DFT results

| crystal | case | method | remark | quadrupole coupling C_Q of ⁶⁷Zn [MHz] |
|---|---|---|---|---|
| non-crystalline In-Zn oxide of metal composition In:Zn = 1:3 | Zn atom (bonded to 4 O at 1.92 to 2.04 Å), pristine structure from quench run 2 | r2SCAN with semicore states | such values missed their lab check; a learned potential made the glass | -20.0 |
| a-In–Ga–Zn–O with cation ratio In:Ga:Zn = 4:2:3 | Zn atom (bonded to 5 O at 1.93 to 2.48 Å), pristine structure from quench run 5 | HSE06 on r2SCAN geometries | such values missed their lab check; a learned potential made the glass | -18.4 |
| amorphous Ga-Zn oxide (Ga:Zn = 1:1) | Zn atom (bonded to 5 O; 3.05 Å from the defect) at an O vacancy holding one H (charge -1; as H on metal; the missing O was bonded to 2 Ga and 2 Zn; nearest metals Zn at 1.9 Å, Ga at 2.1 Å, Ga at 2.1 Å, Zn at 2.2 Å and Zn at 3.2 Å) | HSE06 on r2SCAN geometries | such values missed their lab check; a learned potential made the glass; metals trap two of the electrons, and in HSE06 such forms are almost never as stable as charge +1 | -16.5 |
| amorphous InGaZnO4 of low density (5.24 g/cm³) | Zn atom (bonded to 4 O at 1.93 to 2.09 Å), defect-free, quenched sample 5 | r2SCAN with semicore states | such values missed their lab check; a learned potential made the glass | -24.6 |
| a-In–Ga–Zn–O with cation ratio In:Ga:Zn = 1:3:6 | Zn atom (bonded to 4 O; to 5 O without the defect; 3.89 Å from the defect) at an O vacancy holding one H (charge -1; as H on metal; the missing O was bonded to 1 Ga and 3 Zn; nearest metals Ga at 1.8 Å, Zn at 1.9 Å, Zn at 2.2 Å, Zn at 2.6 Å and Zn at 3.3 Å) | LAK on r2SCAN geometries | such values missed their lab check; a learned potential made the glass; metals trap two of the electrons, and in HSE06 such forms are almost never as stable as charge +1 | -17.2 |
| amorphous In-Ga-Zn oxide (In:Ga:Zn = 2:2:1) | Zn atom (bonded to 4 O at 1.92 to 2.12 Å), defect-free, quenched sample 3 | r2SCAN with semicore states | such values missed their lab check; a learned potential made the glass; the sign means little, as η is near 1 | 24.1 |
| a-In–Ga–Zn–O with cation ratio In:Ga:Zn = 1:1:2 | Zn atom (bonded to 4 O; 3.20 Å from the defect) at interstitial H (charge -1; as H on metal; nearest metals Zn at 1.8 Å, In at 1.9 Å, Zn at 2.9 Å, Ga at 3.0 Å and Zn at 3.2 Å) | LAK on r2SCAN geometries | such values missed their lab check; a learned potential made the glass; usually not the lowest form at this charge; the sign means little, as η is near 1 | -22.8 |
| a-In–Ga–Zn–O with cation ratio In:Ga:Zn = 1:1:4 | Zn atom (bonded to 4 O; 3.69 Å from the defect) at an O vacancy holding one H (charge -1; as H on metal; the missing O was bonded to 4 Zn; nearest metals Zn at 1.1 Å, Zn at 1.6 Å, Zn at 2.2 Å, Zn at 3.2 Å and Zn at 3.3 Å) | LAK on r2SCAN geometries | such values missed their lab check; a learned potential made the glass; metals trap two of the electrons, and in HSE06 such forms are almost never as stable as charge +1; includes a lasting rearrangement of the glass | -23.1 |